Computed values

r²SCAN on HSE06 geometries gives C on N's site next to Mg on Al's site in wurtzite AlN (P63mc) (charge +1, spin 1/2, about C1 symmetry, nucleus: Al with 4 N at 1.87 to 1.96 Å, 2.91 Å from the atom with the most spin) (remark: this charge is never the stable one; the isotropic part lacks core polarization) an isotropic component of the aluminum-27 hyperfine interaction of 41.1 MHz and an axial part b of the aluminum-27 hyperfine interaction (A∥ = A<sub>iso</sub> + 2b) of 3.80 MHz.